First-principles data

| Formula | Case | Functional | Remark | Δ_rH(298 K) [eV] |
|---|---|---|---|---|
| reaction Ir(hfac)(CO)2(g) + 9/2 CH3CH2OH(g) → Ir(s) + 9/2 CH3CHO(g) + 3/2 C2H2(g) + 4 CO(g) + 1/2 H2(g) + 6 HF(g) | hfac: hexafluoroacetylacetonate | CCSD(T) with measured sublimation enthalpies | - | 4.85 |
| reaction 3 WOF4(g) + 3/2 (CH3)2NNH2(g) → W(s) + 2 WF6(g) + 3 CO(g) + 6 H2(g) + 3/2 N2(g) | - | ωB97M-V with measured sublimation enthalpies | this method missed its lab check | 3.41 |
| reaction Ni(iPr-dad)2(g) + 9 HCHO(g) → Ni(s) + 7 CH3CCH(g) + 4 HCN(g) + 9 H2O(g) | iPr-dad: 1,4-diisopropyl-1,4-diazabutadiene | ωB97M(2) with measured sublimation enthalpies | the same calculation in ωB97M-V missed its lab check | 7.13 |
| the reaction Cu(hfac)2(g) + 5 H2(g) + 8 O2(g) → Cu(s) + 10 CO2(g) + 12 HF(g) | hfac: hexafluoroacetylacetonate | ωB97M-V with measured sublimation enthalpies | this method missed its lab check | -40.55 |